{"formula": "Ac2SiBr2", "sg": "P-3m1", "case": "sheet, 1 layer", "xc": "HSE06+D3(BJ)", "electron affinity (EA) [eV]": 3.97}
{"formula": "TiNb2Ge2", "sg": "P4/mbm", "case": "(100) surface, 13.5 Å film", "xc": "GGA-PBEsol", "surface energy γ [J/m2]": 2.62}
{"formula": "monoclinic CdHg2Zn2Te5", "sg": "C2", "xc": "r²SCAN", "theoretical Eg^dir [eV]": 0.656}
{"formula": "Ag6Ni2RhAu3", "sg": "Cmmm", "xc": "GGA-PBEsol", "volume per atom [A^3/atom]": 15.4}
{"formula": "orthorhombic Zr2VMo2Ir", "sg": "Cmcm", "xc": "r²SCAN", "theoretical density [g/cm³]": 9.863, "mean nearest-neighbour distance [angstrom]": 2.713, "a [angstrom]": 5.219, "lattice parameter b [angstrom]": 8.909, "length of lattice vector c [angstrom]": 8.944, "mean separation ⟨d⟩ between vanadium and its 6 closest neighbors [angstrom]": 2.616}
{"formula": "rhombohedral Mg4PtSi2 (11-20) surface", "sg": "R-3m", "case": "11.0 Å thick", "xc": "r²SCAN", "mean nearest-neighbour distance [angstrom]": 2.545, "slab thickness d between the centres of the outermost atoms [angstrom]": 8.930, "closest atom–atom distance [angstrom]": 2.354}
{"formula": "monoclinic Ta2Nb4C3", "sg": "Cm", "case": "W_Nb (site 4 of 4), substituted fraction x = 1/12", "xc": "HSE03", "average DOS within approximately ±0.4 eV of the Fermi level [states/eV per atom]": 0.274}
{"formula": "orthorhombic VMo2NbO8", "sg": "Cmmm", "case": "v_O^0 (next to 1 Mo, 1 Nb and 1 V), calculated in a cell of 24 atoms", "xc": "r2SCAN+D3(BJ)", "remark": "not the ground state", "average DOS within approximately ±0.4 eV of the Fermi level [states/eV per atom]": 0.280, "DOS spin polarization near EF [%]": 27.05, "net μ_spin per cell [μB]": 6.016, "largest atomic spin magnetic moment [μB]": 1.539}
{"formula": "monoclinic AgNCO", "sg": "P21/m", "case": "Te_Ag, substituted fraction x = 1/8", "xc": "HSE06+D3(BJ)", "theoretical largest eigenvalue gap in the neighborhood of the Fermi level [eV]": 2.243, "theoretical energy separation between the highest filled and lowest empty states [eV]": 1.034, "net μ_spin per cell [μB]": 1, "largest atomic spin magnetic moment [μB]": 0.329}
{"formula": "monoclinic Nb3MoCo4Si4", "sg": "Pm", "xc": "r²SCAN", "mean separation ⟨d⟩ between niobium and its 11 closest neighbors [angstrom]": 2.727, "mean separation ⟨d⟩ between molybdenum and its 11 closest neighbors [angstrom]": 2.713}
{"formula": "tetragonal Ti3Pd4 (101) surface", "sg": "I4/mmm", "case": "9.6 Å thick", "xc": "PET-OMAD-S (machine-learned potential)", "surface energy γ [J/m2]": 2.07}
{"formula": "Ruddlesden–Popper Sr3Ti2O7", "sg": "I4/mmm", "lab value": "a = 3.9 Å (Ruddlesden-Popper n=2)", "xc": "r²SCAN", "a [angstrom]": 3.908, "length of lattice vector c [angstrom]": 20.38}
{"formula": "tetragonal IrCoAl2 (110) surface", "sg": "P4/mmm", "case": "6.2 Å thick", "xc": "SevenNet-0 (machine-learned potential)", "surface energy γ [J/m2]": 2.17}
{"formula": "L12 Fe3Pt", "sg": "Pm-3m", "case": "Pd_Fe, substituted fraction x = 1/24", "xc": "r²SCAN", "average DOS within approximately ±0.4 eV of the Fermi level [states/eV per atom]": 0.813, "DOS spin polarization near EF [%]": -71.32, "largest atomic spin magnetic moment [μB]": 3.015}
{"formula": "β-cobalt aluminide", "case": "Sc_Al, substituted fraction x = 1/16", "xc": "SOGGA11", "average DOS within approximately ±0.4 eV of the Fermi level [states/eV per atom]": 0.559}
{"formula": "trigonal Rb2LiCrI6", "sg": "P-3m1", "xc": "r²SCAN", "hole effective mass (harmonic mean over directions) [m0]": 0.969, "largest atomic spin magnetic moment [μB]": 3.192}